DFT results

[r²SCAN] weberite-type Gd3NbO7 [C2221, No. 20], neutral O vacancy defect (Vac_O), O-rich chemical potential, lattice site 8c, frac. coords. [0.2, 0.38, 0.48]: unrelaxed formation energy E_f = 6.69 eV, net moment change = 0.0 Bohr magnetons
[r²SCAN] YZn12 [I4/mmm], neutral Zn vacancy, site 8f at 0.25 0.25 0.25, Zn-rich: unrelaxed formation energy E_f = 1.00 eV
[r²SCAN] B6Co20Mn3 [Fm-3m, No. 225], neutral B vacancy defect (Vac_B), B-rich growth conditions: unrelaxed formation energy E_f = 1.78 eV, net moment change = 3.1 Bohr magnetons
[r²SCAN+rVV10] C34H18O20Sr5 [P-1, No. 2], neutral O vacancy defect (Vac_O), 2i site at (0.27, 0.04, 0.85), O-rich conditions: unrelaxed formation energy E_f = 5.25 eV, net moment change = 0.0 Bohr magnetons
[r²SCAN] As4Sc5Te [Immm, No. 71], neutral Sc vacancy defect (Vac_Sc), 2a site (0, 0, 0), Sc-rich conditions: unrelaxed formation energy E_f = 3.31 eV, net moment change = 0.0 Bohr magnetons
[r²SCAN+rVV10] S3SeW2 [Pm, No. 6], neutral W vacancy defect (Vac_W), W-rich growth, Wyckoff site 1b at x = 0.49, y = 0.5, z = 1.0: unrelaxed formation energy E_f = 6.65 eV, net moment change = 0.0 Bohr magnetons
[r²SCAN] AlNZr3 [Cmcm, No. 63], neutral Zr vacancy defect (Vac_Zr), 8f position, fractional coordinates 0, 0.37, 0.04, zirconium-rich environment: unrelaxed formation energy E_f = 4.21 eV, net moment change = 0.0 Bohr magnetons
[r²SCAN] HfO3Sr [Pnma, No. 62], neutral O vacancy defect (Vac_O), O-rich chemical potential, lattice site 4c, frac. coords. [0.48, 0.25, 0.57]: unrelaxed formation energy E_f = 7.20 eV, net moment change = 0.0 Bohr magnetons
[r²SCAN] D024 Ni3Ti, neutral Ni vacancy defect (Vac_Ni), Wyckoff position 6g (0.5, 0, 0), Ni-rich limit: unrelaxed formation energy E_f = 2.03 eV, net moment change = 0.0 Bohr magnetons
[r²SCAN] Zr3CoRu2 [P4/mmm], neutral Zr vacancy, site 2g at 0 0 0.34, Zr-rich (remark: ends as Co on Zr's site beside a vacancy of Co): unrelaxed formation energy E_f = 4.20 eV, net moment change = -0.6 Bohr magnetons
[r²SCAN] blossite (Cu2O7V2), neutral vanadium vacancy defect (Va_V), V-rich growth conditions: unrelaxed formation energy E_f = 15.41 eV, net moment change = 1 Bohr magnetons
[r²SCAN+rVV10] Ge2SSe [Pmc21, No. 26], neutral Se vacancy defect (Vac_Se), Se-rich growth conditions: unrelaxed formation energy E_f = 2.83 eV, net moment change = 0.0 Bohr magnetons
[r²SCAN] GaMg [I41/a, No. 88], neutral Mg vacancy defect (Vac_Mg), Mg-rich growth conditions: unrelaxed formation energy E_f = 1.05 eV
[r²SCAN] NTaZr [P4/nmm, No. 129], neutral Zr vacancy defect (Vac_Zr), Zr-rich growth conditions: unrelaxed formation energy E_f = 4.65 eV, net moment change = 0.0 Bohr magnetons
[r²SCAN] BaY2O4 [Pnma], neutral O vacancy, site 4c at 0.38 0.25 0.52, O-rich: unrelaxed formation energy E_f = 7.12 eV, net moment change = 0.0 Bohr magnetons
[r²SCAN] Mo3Al2C [P4132], neutral C vacancy, C-rich: unrelaxed formation energy E_f = 1.00 eV, net moment change = 0.0 Bohr magnetons